When Au6Ca3CuGe4 in Imm2 is calculated with DFT-r2SCAN, the interband ε2 (3 eV) is 14 and the interband ε2 (5 eV) is 5.6.

When CuNb2S4 in P3m1 is calculated with r2SCAN+rVV10, the mean Bader basin volume (Cu) is 12.7 Å³, the mean Bader basin volume (Nb) is 13.0 Å³ and the mean Bader basin volume (S) is 21.4 Å³.

When Cl4CuGa in P-42c is calculated with r2SCAN shifted to the HSE06 gap, the refractive index at long wavelengths is 1.77, the electronic permittivity is 3.13, the refractive index at 589 nm is 1.80, the birefringence at long wavelengths is 0.020, the birefringence at 589 nm is 0.026 and the Abbe number is 32.

When Hf2FeGe in P21/m is calculated with DFT-r2SCAN, the states at the Fermi level is 0.45 per eV per atom.

When Cl8CrTl2U in P-1 is calculated with r2SCAN+U+rVV10 shifted to the HSE06 gap, the refractive index at 589 nm (at 29° from a) is 1.85, the refractive index at 589 nm (at 43° from b) is 1.94 and the refractive index at 589 nm (at 9° from c) is 2.05.

We ran DFT-r2SCAN on CuFeGaIr in F-43m and found that its formation energy is -0.19 eV/atom.

We ran DFT-r2SCAN on Y2Ta2GeSi in P4mm and found that its electrons per atom (filled shells, Y 4d) is 2.1, its band centre from the Fermi level (filled shells, Y 4d) is -1.93 eV, its electrons per atom (filled shells, Ta 5d) is 4.0, its band centre from the Fermi level (filled shells, Ta 5d) is -2.01 eV, its electrons per atom (filled shells, Ge 4s) is 1.3 and its band centre from the Fermi level (filled shells, Ge 4s) is -8.95 eV.

When Sc4Au5In in P4/mmm is calculated with DFT-r2SCAN, the plasma frequency is 4.76 eV, the rms Fermi velocity is 5.66 ×10⁵ m/s, the resistivity times mean free path is 12.8 ×10⁻¹⁶ Ω m², the lowest plasma frequency is 4.32 eV, the highest plasma frequency is 4.97 eV and the resistivity times mean free path along best axis is 11.7 ×10⁻¹⁶ Ω m².